MACE-MPA-0+D3(BJ) (machine-learned potential) run on HgZnTe2 in #160 finished: bulk modulus K = 46 GPa
PET-OMat-S (machine-learned potential) run on BaPb2Sb2 in #36 finished: bulk modulus K = 27 GPa
PET-OMAD-S (machine-learned potential) run on Cs2CuAlBr6 in #123 finished: bulk modulus K = 25 GPa
GFN1-xTB (tight binding) run on NbW3Se8 in #25 finished: bulk modulus K = 54 GPa
EAM (force field) run on Mo2Co in #140 finished: bulk modulus K = 252 GPa
PET-OMat-S (machine-learned potential) run on RuIr2Si6 in #139 finished: bulk modulus K = 179 GPa
SevenNet-0 (machine-learned potential) run on Cu4AlSi in #187 finished: bulk modulus K = 130 GPa
EAM (force field) run on TiCu2Al in P4/mmm finished: bulk modulus K = 82 GPa
MACE-MPA-0 (machine-learned potential) run on Sc2GaAlSe6 in #146 finished: bulk modulus K = 47 GPa
MACE-MPA-0 (machine-learned potential) run on InGaAl2Se6 in #6 finished: bulk modulus K = 24 GPa
MACE-MPA-0 (machine-learned potential) run on NiHgF3 in Pm-3m finished: bulk modulus K = 106 GPa
MACE-MPA-0 (machine-learned potential) run on CsNiP3O9 in R3 finished: bulk modulus K = 45 GPa